Calculated properties

At the DFT-PBEsol level, monoclinic Cu₅O₄Tl₃ [C2, No. 5] (remark: doubtful) shows a mean electron mass of 0.67 electron masses.

At the LAK level, tetragonal Ag₂BaGeS₄ [I4̄2m, No. 121] (biaxial ε∥ = +2%, (001) plane) shows a mean electron mass of 0.25 electron masses.